amorphous InGaZnO4 (cooled at 270 K/ps), Ga atom (bonded to 5 O; 3.22 Å from the defect) at interstitial H (charge -1; as a hydroxyl; nearest metals Ga at 2.4 Å, In at 2.6 Å, In at 2.6 Å, Zn at 3.0 Å and Ga at 3.2 Å)
functional: LAK on r²SCAN geometries
remark: such values missed their lab check; a learned potential made the glass; it may ionize in a larger cell; metals trap two of the electrons, and in HSE06 such forms are almost never as stable as charge +1; includes a lasting rearrangement of the glass
⁷¹Ga quadrupole coupling C_Q (eQV_zz/h): -14.0 MHz